DFT results

Task: estimate the r2SCAN+rVV10//rev-vdW-DF2 result for the reaction Mo(N(CH3)2)4(g) + 8/3 AlH3(N(CH3)3)(g) → Mo(s) + 8/3 AlH2(N(CH3)2)(g) + 8/3 N(CH3)3(g) + HN(CH3)2(g) + 1/2 H2(g) + 1/6 N2(g) + 2/3 CH4(g) (remark: this method missed its lab check, putting depositions too far uphill).
Answer: reaction energy without zero-point or thermal corrections -0.38 eV, reaction Gibbs energy at 200 °C with all gaseous species at partial pressures of 1 bar -3.29 eV, reaction Gibbs energy at 300 °C with all gaseous species at partial pressures of 1 bar -3.87 eV and reaction Gibbs energy at 400 °C with all gaseous species at partial pressures of 1 bar -4.45 eV

Q: What does rev-vdW-DF2 give for the reaction Ru(CH2CHCHCH2)(PhEt)(g) + 8 H2(g) → Ru(s) + 4 C2H4(g) + 4 CH4(g) (PhEt: ethylbenzene) (remark: this method missed its lab check, putting depositions too far uphill)?
A: The reaction energy without zero-point or thermal corrections is -3.66 eV, the reaction Gibbs energy at 200 °C with all gaseous species at partial pressures of 1 bar is -2.96 eV, the reaction Gibbs energy at 300 °C with all gaseous species at partial pressures of 1 bar is -3.03 eV and the reaction Gibbs energy at 400 °C with all gaseous species at partial pressures of 1 bar is -3.06 eV.